First-principles data

Calculations on potassium strontium tin telluride (K2SrSnTe4) [I-42m] (-0.75% uniaxial strain along [100]) with GGA-PBEsol yield a lowest optical phonon at the zone centre (negative if imaginary) of 48.74 cm⁻¹. Calculations on Ti3Mn2Pd intermetallic [P4/mmm] with HSE yield a lowest optical phonon at the zone centre (negative if imaginary) of 114.0 cm⁻¹. Calculations on MgAg2Al2 intermetallic [C2/m] (+2.4% biaxial strain in the (001) plane) with GGA-PBEsol yield a lowest optical phonon at the zone centre (negative if imaginary) of 67.81 cm⁻¹. With GGA-PBEsol, we obtain for chalcopyrite AgGaSe2 [I-42d] a lowest optical phonon at the zone centre (negative if imaginary) of 24.77 cm⁻¹. With PET-OMat-S (machine-learned potential), we obtain for tantalum niobium carbide (TaNb2C3) [P4/nmm] a lowest optical phonon at the zone centre (negative if imaginary) of 82.91 cm⁻¹. Calculations on As2BRb3 [C2/c] (at 4.5 GPa) with PET-MAD-S 1.6 (machine-learned potential) yield a lowest optical phonon at the zone centre (negative if imaginary) of 44.43 cm⁻¹. Calculations on NiAs-type ScTe with optB88-vdW yield a lowest optical phonon at the zone centre (negative if imaginary) of 116.3 cm⁻¹. Calculations on HfSnPt2Se8 [P2/m] with MACE-MPA-0+D3(BJ) (machine-learned potential) yield a lowest optical phonon at the zone centre (negative if imaginary) of -54.32 cm⁻¹. Calculations on Al2B2GaN5 [Imm2] with optPBE-vdW yield a lowest optical phonon at the zone centre (negative if imaginary) of 180.8 cm⁻¹. Calculations on gallium scandium aluminum nitride (Ga2Sc2AlN5) [R3m] with PET-OMat-S (machine-learned potential) yield a lowest optical phonon at the zone centre (negative if imaginary) of 88.13 cm⁻¹. Calculations on SrCaPt3Zn intermetallic [R3m] (+1.5% uniaxial strain along [1-100]) with GGA-PBEsol yield a lowest optical phonon at the zone centre (negative if imaginary) of 75.80 cm⁻¹. Calculations on GeRh2Sb [Pmc21] with GGA-PBEsol yield a lowest optical phonon at the zone centre (negative if imaginary) of 87.37 cm⁻¹, an electron-phonon coupling constant λ of 0.216 and an electrons' mean free path at 300 K of 12.38 nm.